| Crystal | Theory | Remark | Result |
|---|---|---|---|
| surface dissociation step COH* + * → CO* + H* on Al/Sc-terminated Al₃Sc(111) | optB88-vdW//rev-vdW-DF2 | the same calculation in rev-vdW-DF2 missed its lab check | E_TS − E_IS, with the adsorbed reactant as initial state 0.58 eV |
| the reaction AlH2F* → AlH2* + F* on Al/Ni-terminated NiAl(110) | rev-vdW-DF2 | this method missed its lab check | E_TS − E_IS, with the adsorbed reactant as initial state 0.82 eV; E_a,app (from the gas-phase reactant) -1.18 eV |